Computed values

vacancy-ordered double perovskite caesium hexachloroplatinate (Fm-3m, no. 225)
functional: r²SCAN
net spin moment: 0.00 Bohr magnetons per atom